In4PBi3 [P-43m], on the lattice of In4AsBi3; optB88-vdW; minimum optical phonon frequency ω_min at the Γ point (imaginary modes negative) 18.98 cm-1
cubic WPbF6 [Fm-3m], fixed CaWF6 cell; DFT-r2SCAN; mean NN distance 1.965 angstrom; Pb-site bond length averaged over the 6 nearest neighbours 2.287 angstrom
ZnGa2PbN4 [Pmm2]; DFT-r2SCAN; minimum optical phonon frequency ω_min at the Γ point (imaginary modes negative) 91.20 cm-1; average lattice thermal conductivity at room temperature 35.91 W/m·K; mean phonon thermal conductivity κ_ph at room temperature, excluding phonon-isotope scattering 39.00 W/m·K
tetragonal NiRhSb [P4/nmm]; AM05; mean atomic volume 14.9 Å^3/atom
tetragonal SnIrNiTi [I-4m2], fixed TiIrRhSn cell; r²SCAN+rVV10; calculated bandgap 0.00 eV
monoclinic AgScSe2 [C2/m]; DFT-PBEsol; mean atomic volume 22.4 Å^3/atom
tetragonal Al2AgNaS4 [I-4]; DFT-HSE06; calculated bandgap 3.57 eV
tetragonal Ru2HfB2 [I4/mmm]; DFT-HSE06; mean atomic volume 12.0 Å^3/atom